DFT results

[r2SCAN] trigonal BaCaAu2As2 (space group P-3m1, No. 164), point defect Ba_{i}^0, 24-atom cell, from the pure elements (remark: doubtful: a label or description may not fit the structure that was computed): formation energy E_f = 2.40 eV
[vdW-DF2] orthorhombic Cu2FeSiSe4 (space group Fmm2, No. 42), point defect v_{Si}^0, 32-atom cell, from the pure elements (remark: doubtful: it includes the strain energy of another functional's geometry): formation energy E_f = 0.54 eV
[r2SCAN+SOC] hexagonal Ba5InAl5 (space group P-6m2, No. 187), point defect v_{Ba}^0 (5-fold site), 33-atom cell, from the pure elements (remark: doubtful: it includes the strain energy of another functional's geometry): formation energy E_f = 1.93 eV
[HSE06] monoclinic CsFe2S3 (space group C2/m, No. 12), point defect v_{Fe}^0, 24-atom cell, from the pure elements (remark: doubtful: it includes the strain energy of another functional's geometry): formation energy E_f = 3.63 eV